Calculated properties

formula; symmetry; theory; result
W₂B₃; Imm2; r2SCAN meta-GGA; ρ × λ (worst axis) 12.1 ×10⁻¹⁶ Ω m²
KNb₂PS₁₀; Pca2₁; HSE06 hybrid DFT; "calculated E_g^dir 2.39 eV; bandgap calculated with spin–orbit coupling (SOC) 2.38 eV"
TiTaWRh; F4̄3m; r2SCAN meta-GGA; "N(E_F) including spin-orbit coupling 0.29 per eV per atom; cohesive energy with SOC 6.63 eV/atom"
Tl₃Cu₃V₂S₈; C2; r2SCAN shifted to the HSE06 gap; "refractive index along c* at a wavelength of 589 nm 3.01; a-axis refractive index at 589 nm 3.08; refractive index for 589 nm light polarised parallel to the b-axis 3.23"
Pb₁₃O₁₀Br₆; C2/c; r2SCAN meta-GGA; "convex hull distance ΔE_hull 0.0 meV/atom; E_coh per atom 3.78 eV/atom; mass density 7.66 g/cm^3; formation energy with SOC -1.140 eV/atom"
CaFe2O4; Cmcm; r2SCAN+U; cell volume per atom 10.7 Å³/atom
CrHfVO₆; P4₂nm; r2SCAN+U; "magnitude of the spin contribution to the chromium magnetic moment in the presence of SOC 2.34 μ_B; magnitude of the spin contribution to the vanadium magnetic moment in the presence of SOC 0.19 μ_B; total spin magnetic moment with spin-orbit coupling 3.00 μB per formula unit"
Sr₃Pd₆Ga₂; Im3̄m; r2SCAN meta-GGA; density of states at the Fermi energy 0.41 per eV per atom